DFT results

Task: estimate the PBEsol result for tetragonal FeRu$_5$Si$_4$ (space group P4/mmm) (remark: not the ground state).
Answer: elastic constant C$_{33}$ 450.4 GPa, elastic constant C$_{44}$ 82.27 GPa, maximum spin magnetic moment on a single atom 2.994 Bohr magnetons, Poisson's ratio (Hill) 0.319, polycrystalline longitudinal sound velocity 6.762 km s⁻¹ and polycrystalline shear wave velocity 3.485 km s⁻¹

Q: What does r2SCAN give for rhombohedral In$_4$Al$_3$NAs$_6$ (space group R3m) (biaxially strained by +1.5% in the (0001) plane)?
A: The atomic volume is 25 Å³/atom.

Q: What does SevenNet-l3i5 (machine-learned potential) give for orthorhombic Hf$_4$Fe$_3$Pt (space group Pmmm) (remark: without LO-TO splitting)?
A: The highest Γ-point phonon frequency is 200 cm^-1.

Q: What does r2SCAN give for Fe4Co4SiGe3 (space group P-1) (remark: doubtful: this method may have relaxed the cell to another structure than the given one)?
A: The maximum spin magnetic moment on a single atom is 2.860 Bohr magnetons.

Q: What does HSE06 give for cubic Cr$_2$As (space group Fm$\bar{3}$m) (remark: not the ground state)?
A: The magnetic moment per atom is 3.0 μB per atom.

Task: estimate the MACE-MPA-0 (machine-learned potential) result for Sr4MgSe5 (space group I4/mmm).
Answer: formation energy -1.9 eV per atom

Task: estimate the r2SCAN result for t-HfO$_2$ (uniaxial [110] strain of +1.6%).
Answer: theoretical band gap E$_g$ 5.1 eV
When unstrained HfO2 (phase not stated) is measured, the band gap is 5.68 eV.

Task: estimate the HSE06 result for monoclinic Sn$_4$Zn$_2$S$_3$Se$_3$ (space group C2/m) (at 6 GPa).
Answer: theoretical band gap E$_g$ 0.0 eV

Q: What does r2SCAN give for hexagonal Ga$_2$SbAs (space group P$\bar{6}$m2)?
A: The crystal density is 6.459 g/cm³, the mean nearest-neighbour distance is 2.693 Å, the a-axis length is 3.835 Å, the lattice constant c is 20.36 Å and the mean radius of the first coordination shell around the gallium site is 2.826 Å.

Task: estimate the r2SCAN result for monoclinic CdC$_2$N$_2$S$_2$ (space group C2/c) (lattice fixed to that of CaC$_2$N$_2$S$_2$).
Answer: electron band mass 0.77 m_0

Q: What does r2SCAN give for trigonal Ge$_4$Si$_7$C (space group P3m1) (biaxially strained by +0.75% in the (0001) plane)?
A: The a-axis length is 3.818 Å, the lattice constant c is 18.60 Å, the crystal density is 3.529 g/cm³, the mean nearest-neighbour distance is 2.289 Å, the shortest C nearest-neighbour distance is 2.015 Å and the largest C–ligand distance in the first coordination shell is 2.271 Å.

Q: What does r2SCAN give for TiMoTaC3 (space group C2)?
A: The atomic volume is 11 Å³/atom.